Computed values

| compound | system | theory | remark | E<sub>B</sub>(O 1s) (adsorbate-free surface E<sub>vac</sub> = 0, calibrated to one experimental line) [eV] | O 1s binding energy shift relative to the substrate peak [eV] | O 1s initial-state shift vs. the substrate line [eV] |
|---|---|---|---|---|---|---|
| hydroxylated w-ZnO(0001) with a bridging OH coverage of 5.6 nm⁻² | surface O atom (bonded to H and 2 Zn; 0.2 Å above the adsorbate-free surface's top heavy atom; one of 2 alike) beside intact adsorbed pyridine, adsorbate coverage of 0.92 per nm² | r2SCAN ΔSCF on r2SCAN+rVV10 geometries | the slab has an unscreened polarization field; the slab's own field lowers the top's lines by roughly 0.2 eV against the substrate's; a bond of the surface opens | 534.23 | 0.95 | -0.09 |